DFT results

Task: estimate the DFT (PBEsol) result for a (210)-oriented surface of Cr3GeN in P-42_1m.
Answer: E_surf 2.22 J m-2

Task: estimate the r²SCAN+rVV10 result for a (0001)-oriented surface of Zr2InN in P6_3/mmc.
Answer: E_surf 2.08 J m-2

Task: estimate the DFT (r2SCAN) result for a (20-3)-oriented surface of YSb3O9 in P2_1/m.
Answer: E_surf 1.43 J m-2

Task: estimate the DFT (r2SCAN) result for a (102)-oriented surface of Pr2NiGa12 in P4/nbm (NSP calculation) (remark: perhaps lowered by a distortion).
Answer: E_surf 0.98 J m-2

Q: What does DFT (r2SCAN) give for a (101)-oriented surface of defect chalcopyrite CdIn2Te4?
A: The E_surf is 0.34 J m-2.

Q: What does r²SCAN+rVV10 give for a (11-20)-oriented surface of LiSbO3 in R3c?
A: The E_surf is 1.86 J m-2.

Task: estimate the DFT (r2SCAN) result for the (0001) surface of TiIrZn in P63/mmc.
Answer: E_surf 1.77 J m-2

Q: What does DFT (r2SCAN) give for a (0001)-oriented surface of CePd5As in R-3?
A: The E_surf is 1.27 J m-2.

Q: What does DFT (r2SCAN) give for a (10-2)-oriented surface of Y2Ga3Al3(BO3)8 in P1?
A: The E_surf is 1.18 J m-2.

Q: What does DFT (r2SCAN) give for a (13-1)-oriented surface of LaMoO4 in C2/c?
A: The E_surf is 0.85 J m-2.

Q: What does DFT (r2SCAN) give for a (110)-oriented surface of Zn16PbSi16Sb31 in C2?
A: The E_surf is 0.65 J m-2.

Q: What does r²SCAN+rVV10 give for a (201)-oriented surface of Sc3HgS in Pnma?
A: The E_surf is 1.52 J m-2.